Simulation summary

r2SCAN meta-GGA predicts that AuPb$_4$ in Ccce, orthorhombic has a ρ$_{calc}$ of 11.69 g/cm3, a mean nearest-neighbour distance of 2.966 Å, a lattice parameter a of 6.971 Å, a b of 12.23 Å, a lattice parameter c of 6.836 Å and a mean bond length between the Pb site and its 4 nearest neighbours of 3.131 Å.

DFT (PBE) gives TaV$_3$O$_8$ in Pmmm, orthorhombic a ρ$_{calc}$ of 5.995 g/cm3, a mean nearest-neighbour distance of 1.972 Å, a lattice parameter a of 2.955 Å, a b of 6.559 Å, a lattice parameter c of 6.600 Å and a mean bond length between the V site and its 6 nearest neighbours of 1.975 Å.

DFT (PBEsol) predicts that Hf$_2$ZrVSi$_4$ in Pmm2, orthorhombic has a ρ$_{calc}$ of 7.767 g/cm3, a mean nearest-neighbour distance of 2.596 Å, a lattice parameter a of 3.678 Å, a b of 7.449 Å, a lattice parameter c of 4.772 Å and a mean bond length between the V site and its 12 nearest neighbours of 2.862 Å.

DFT (PBEsol) gives Al$_4$GaP$_7$N$_{12}$ in P3m1, trigonal a ρ$_{calc}$ of 3.607 g/cm3, a mean nearest-neighbour distance of 1.779 Å, a lattice parameter a of 6.680 Å, a lattice parameter c of 6.701 Å and a mean bond length between the P site and its 4 nearest neighbours of 1.890 Å.

DFT (PBEsol) predicts that Sc$_2$AlGaP$_4$ in P3m1, trigonal has a ρ$_{calc}$ of 2.812 g/cm3, a mean nearest-neighbour distance of 2.412 Å, a lattice parameter a of 3.987 Å, a lattice parameter c of 39.95 Å and a mean bond length between the P site and its 4 nearest neighbours of 2.462 Å.

r2SCAN meta-GGA predicts that beryllium selenide in P6$_3$/mmc, hexagonal has a ρ$_{calc}$ of 4.925 g/cm3, a mean nearest-neighbour distance of 2.458 Å, a lattice parameter a of 3.514 Å, a lattice parameter c of 5.548 Å and a min. NN distance for Be of 2.458 Å. In the lab, BeSe (sphalerite, F-43m) shows a density of 4.315 g/cm³.

r2SCAN meta-GGA gives ordered Ge$_{0.3}$Si$_{0.7}$ in R3m, rhombohedral a ρ$_{calc}$ of 3.303 g/cm3, a mean nearest-neighbour distance of 2.371 Å, a lattice parameter a of 3.892 Å, a lattice parameter c of 47.65 Å and a mean bond length between the Ge site and its 4 nearest neighbours of 2.393 Å.

DFT (PBEsol) gives GeTiO$_4$ in P6$_3$mc, hexagonal a ρ$_{calc}$ of 2.256 g/cm3 and a mean nearest-neighbour distance of 1.748 Å.

DFT (PBE) gives SrCuOS in Pmmm, orthorhombic a ρ$_{calc}$ of 4.476 g/cm3, a mean nearest-neighbour distance of 2.351 Å, a lattice parameter a of 3.897 Å, a b of 4.295 Å, a lattice parameter c of 4.415 Å and a mean bond length between the Sr site and its 8 nearest neighbours of 2.922 Å.

DFT (PBE) predicts that Ta$_5$C$_6$ in P6$_3$/mcm, hexagonal has a ρ$_{calc}$ of 12.31 g/cm3, a mean nearest-neighbour distance of 2.209 Å, a lattice parameter a of 5.483 Å, a lattice parameter c of 10.12 Å and a mean bond length between the C site and its 5 nearest neighbours of 2.214 Å.

DFT (PBEsol) gives Na2As2SnS6 in P-3 a ρ$_{calc}$ of 3.432 g/cm3, a mean nearest-neighbour distance of 2.432 Å, a lattice parameter a of 6.534 Å, a lattice parameter c of 6.633 Å and a mean bond length between the Na site and its 7 nearest neighbours of 2.974 Å.

DFT (PBEsol) predicts that MoTiC2 in P3m1 has a ρ$_{calc}$ of 6.042 g/cm3, a mean nearest-neighbour distance of 2.040 Å, a lattice parameter a of 3.530 Å, a lattice parameter c of 8.548 Å and a mean bond length between the Ti site and its 4 nearest neighbours of 2.060 Å.